Simulation summary

1. HgMo2Te4 (#166): G₀W₀@r2SCAN (with r2SCAN's spin-orbit coupling added) calculated least direct gap by G0W0 with spin-orbit coupling 1.25 eV, calculated excess of the least direct gap over the band gap by G0W0 with spin-orbit coupling 0.09 eV
2. KNaHgTe (#216): G₀W₀@r2SCAN (with r2SCAN's spin-orbit coupling added) calculated least direct gap by G0W0 with spin-orbit coupling 2.25 eV, calculated excess of the least direct gap over the band gap by G0W0 with spin-orbit coupling 0.00 eV
3. Zn4Al2SbAsSe4 (#5): G₀W₀@r2SCAN (with r2SCAN's spin-orbit coupling added) calculated least direct gap by G0W0 with spin-orbit coupling 1.98 eV, calculated excess of the least direct gap over the band gap by G0W0 with spin-orbit coupling 0.00 eV
4. BeIn2SiO6 (#5): G₀W₀@r2SCAN (with r2SCAN's spin-orbit coupling added) calculated least direct gap by G0W0 with spin-orbit coupling 4.86 eV, calculated excess of the least direct gap over the band gap by G0W0 with spin-orbit coupling 0.23 eV
5. La3O3(OH)Se (#166): G₀W₀@r2SCAN (with r2SCAN's spin-orbit coupling added) calculated least direct gap by G0W0 with spin-orbit coupling 4.47 eV, calculated excess of the least direct gap over the band gap by G0W0 with spin-orbit coupling 0.28 eV
6. Ca4Bi2O9 (#165): G₀W₀@r2SCAN (with r2SCAN's spin-orbit coupling added) calculated least direct gap by G0W0 with spin-orbit coupling 3.69 eV, calculated excess of the least direct gap over the band gap by G0W0 with spin-orbit coupling 0.07 eV
7. K2GaAlTe4 (#121): G₀W₀@r2SCAN (with r2SCAN's spin-orbit coupling added) calculated least direct gap by G0W0 with spin-orbit coupling 2.62 eV, calculated excess of the least direct gap over the band gap by G0W0 with spin-orbit coupling 0.33 eV
8. trilithium vanadate (#215): G₀W₀@r2SCAN calculated least direct gap by G0W0 with spin-orbit coupling 6.75 eV, calculated excess of the least direct gap over the band gap by G0W0 with spin-orbit coupling 0.00 eV
9. BePdI4 (#72): G₀W₀@r2SCAN (with r2SCAN's spin-orbit coupling added) calculated least direct gap by G0W0 with spin-orbit coupling 2.92 eV, calculated excess of the least direct gap over the band gap by G0W0 with spin-orbit coupling 0.19 eV
10. NaLiSn3O7 (#2): G₀W₀@r2SCAN (with r2SCAN's spin-orbit coupling added) calculated least direct gap by G0W0 with spin-orbit coupling 4.89 eV, calculated excess of the least direct gap over the band gap by G0W0 with spin-orbit coupling 0.09 eV
11. BiAsTe3 (Fdd2): G₀W₀@r2SCAN (with r2SCAN's spin-orbit coupling added) calculated least direct gap by G0W0 with spin-orbit coupling 0.72 eV, calculated excess of the least direct gap over the band gap by G0W0 with spin-orbit coupling 0.30 eV
12. CdGa2SnN4 (#82): G₀W₀@r2SCAN (with r2SCAN's spin-orbit coupling added) calculated least direct gap by G0W0 with spin-orbit coupling 1.41 eV, calculated excess of the least direct gap over the band gap by G0W0 with spin-orbit coupling 0.00 eV
13. Bi2In4S9 (#11): G₀W₀@r2SCAN (with r2SCAN's spin-orbit coupling added) calculated least direct gap by G0W0 with spin-orbit coupling 2.34 eV, calculated excess of the least direct gap over the band gap by G0W0 with spin-orbit coupling 0.05 eV
14. MgZnAs4 (#22): G₀W₀@r2SCAN (with r2SCAN's spin-orbit coupling added) calculated least direct gap by G0W0 with spin-orbit coupling 1.90 eV, calculated excess of the least direct gap over the band gap by G0W0 with spin-orbit coupling 0.00 eV
15. BaCdH4 (Pnma): G₀W₀@r2SCAN (with r2SCAN's spin-orbit coupling added) calculated least direct gap by G0W0 with spin-orbit coupling 4.32 eV, calculated excess of the least direct gap over the band gap by G0W0 with spin-orbit coupling 0.00 eV
16. Ge5O(AsO4)6 (#148): G₀W₀@r2SCAN (with r2SCAN's spin-orbit coupling added) calculated least direct gap by G0W0 with spin-orbit coupling 6.11 eV, calculated excess of the least direct gap over the band gap by G0W0 with spin-orbit coupling 0.00 eV
17. CaLu2Te4 (R-3m): G₀W₀@r2SCAN (with r2SCAN's spin-orbit coupling added) calculated least direct gap by G0W0 with spin-orbit coupling 2.80 eV, calculated excess of the least direct gap over the band gap by G0W0 with spin-orbit coupling 0.82 eV
18. PdSiSe3 (#12): G₀W₀@r2SCAN (with r2SCAN's spin-orbit coupling added) calculated least direct gap by G0W0 with spin-orbit coupling 2.24 eV, calculated excess of the least direct gap over the band gap by G0W0 with spin-orbit coupling 0.24 eV
19. BaAl2SiO6 (#155): G₀W₀@r2SCAN (with r2SCAN's spin-orbit coupling added) calculated least direct gap by G0W0 with spin-orbit coupling 7.57 eV, calculated excess of the least direct gap over the band gap by G0W0 with spin-orbit coupling 0.11 eV
20. Bi(SO3)F (#11): G₀W₀@r2SCAN (with r2SCAN's spin-orbit coupling added) calculated least direct gap by G0W0 with spin-orbit coupling 5.08 eV, calculated excess of the least direct gap over the band gap by G0W0 with spin-orbit coupling 0.09 eV
21. IrAsSe (Pca21): G₀W₀@r2SCAN (with r2SCAN's spin-orbit coupling added) calculated least direct gap by G0W0 with spin-orbit coupling 2.34 eV, calculated excess of the least direct gap over the band gap by G0W0 with spin-orbit coupling 0.63 eV
22. Na3(OH)Te (#160): G₀W₀@r2SCAN (with r2SCAN's spin-orbit coupling added) calculated least direct gap by G0W0 with spin-orbit coupling 4.19 eV, calculated excess of the least direct gap over the band gap by G0W0 with spin-orbit coupling 0.00 eV
23. Sr2HfGeO6 (#87): G₀W₀@r2SCAN (with r2SCAN's spin-orbit coupling added) calculated least direct gap by G0W0 with spin-orbit coupling 7.06 eV, calculated excess of the least direct gap over the band gap by G0W0 with spin-orbit coupling 0.00 eV
24. Li2MgSn2Se4 (#160): G₀W₀@r2SCAN (with r2SCAN's spin-orbit coupling added) calculated least direct gap by G0W0 with spin-orbit coupling 1.00 eV, calculated excess of the least direct gap over the band gap by G0W0 with spin-orbit coupling 0.00 eV